DFT results

aqueous [Ge(C6H4O2)(H2O)], trigonal pyramidal, singlet, ligand bound by 2 phenolic O; ligand, in any protonation state: catecholate | B3LYP-D4/C-PCM with 12 explicit outer waters | average germanium–phenolic O bond length 1.940 angstrom | mean Ge–O(H2O) bond length 2.054 angstrom | number of hydrogen bonds donated to outer-sphere water molecules 2 | number of HOH···solute hydrogen bonds from the outer waters 3